DFT results

Task: estimate the GGA-PBEsol result for monoclinic Zr2FeSi2 (space group No. 12).
Answer: formation energy -0.93 eV/atom

Q: What does GGA-PBEsol give for tetragonal HfFeIr2 (space group No. 123)?
A: The lowest optical phonon at the zone centre (negative if imaginary) is 126.5 cm⁻¹.